Simulation summary

r2SCAN run on Sr4Pd3P [Pmm2, No. 25] finished: cell volume per atom = 27.4 Å³ per atom
r2SCAN run on La5Al2Ge2 [Cmce, No. 64] finished: ΔH_f = -0.65 eV atom⁻¹
r2SCAN run on FeRh6Ir [P4/mmm, No. 123] finished: ΔH_f = -0.06 eV atom⁻¹
r2SCAN run on BaRh2B2 [I4/mmm, No. 139] finished: ρλ figure of merit along the worst transport axis = 45.2 ×10⁻¹⁶ Ω m²
r2SCAN+rVV10 run on Ba2InGa2As4 [C2/m] finished: barycentre of the filled part of the Ga 4s band referenced to the Fermi energy = -7.29 eV, 4p orbital population per Ga atom (occupied states) = 1.9, 4s orbital population per As atom (occupied states) = 1.6, barycentre of the filled part of the As 4s band referenced to the Fermi energy = -10.94 eV, 4p orbital population per As atom (occupied states) = 4.1, barycentre of the filled part of the As 4p band referenced to the Fermi energy = -3.14 eV
HSE06 run on Cs2Ni3RhF12 [R-3m, No. 166] finished: magnitude of the largest Ni magnetic moment within atomic spheres = 1.58 μB
r2SCAN run on Y2MnRh4Ge3 [P-4m2, No. 115] finished: d_NN(Rh–Ge) = 2.42 angstrom, d_NN(Mn–Rh) = 2.49 angstrom, d_NN(Y–Ge) = 3.14 angstrom
r2SCAN+U run on MgRhPuO6 [P-31c, No. 163] finished: principal component of the electric field gradient at the oxygen site = -7.49 ×10²¹ V/m², O quadrupolar asymmetry parameter η_Q = 0.78, size of the O NMR quadrupolar coupling C_Q = 4.63 MHz, highest pure quadrupole resonance frequency of oxygen = 1.27 MHz
r2SCAN run on Ca3Al [Cmcm, No. 63] finished: magnetization M = 0.06 μ_B/atom
r2SCAN run on La4AuAl [P2_1/m, No. 11] finished: width of the energy range where the principal components of Re ε differ in sign = 0.00 eV, average interband dielectric loss factor ε″ over the 800–2500 nm band = 46
r2SCAN+rVV10 run on RbInI3 [P-1, No. 2] finished: principal component of the electric field gradient at the rubidium site = 2.03 ×10²¹ V/m², Rb quadrupolar asymmetry parameter η_Q = 0.04, size of the Rb NMR quadrupolar coupling C_Q = 6.55 MHz, highest pure quadrupole resonance frequency of rubidium = 3.27 MHz, principal component of the electric field gradient at the indium site = -12.4 ×10²¹ V/m², In quadrupolar asymmetry parameter η_Q = 0.37
r2SCAN+U+rVV10 run on MgMn5Br12 [C2/m, No. 12] finished: E above hull = 0.0 meV atom⁻¹, density ρ = 4.32 g/cm^3
r2SCAN+rVV10 run on InSbSe4 [P2/m, No. 10] finished: density of states at the Fermi level = 0.10 per eV per atom
r2SCAN run on antiperovskite Sc3PbB finished: 2p orbital population per B atom (occupied states) = 2.9, barycentre of the filled part of the B 2p band referenced to the Fermi energy = -1.55 eV
r2SCAN run on Sc2NiSi [P21/m] finished: real dielectric function ε_1(633 nm) = -1.5, imaginary part of the dielectric function at 633 nm = 17
r2SCAN+U run on CsCr2ThO8 [P-1, No. 2] finished: magnetization M = 0.00 μ_B/atom